Simulation summary

When K₂NaGaAs₂ (Ibam, #72) is calculated with HSE, the computed least direct gap is 1.61 eV. When yavapaiite-type BaMo(PO₄)₂ is calculated with r2SCAN+rVV10, the computed least direct gap is 0.70 eV. We ran HSE on CuNiTe2O8 (P21/c) and found that its computed least direct gap is 2.67 eV and its density is 6.33 g/cm³. When K2Pd3S6 (C2/m) is calculated with HSE, the computed least direct gap is 1.97 eV. We ran HSE on CaYSnN₃ (P3m1, #156) and found that its computed least direct gap is 2.78 eV. When Sr₂Lu₂S₅ (Amm2, #38) is calculated with HSE, the computed least direct gap is 1.44 eV. We ran r2SCANh on Li₂MgZnP₂ (P4̄m2, #115) and found that its computed least direct gap is 2.18 eV, its density is 2.75 g/cm³ and its energy above competing phases is 18 meV/atom. We ran HSEsol on K₂NaInP₂ (Ibam, #72) and found that its computed least direct gap is 1.84 eV, its density is 2.88 g/cm³ and its energy above competing phases is -47 meV/atom. In the lab, K2NaInP2 (phase not stated) shows a density of 2.813 g/cm³ (orthorhombic, X-ray density).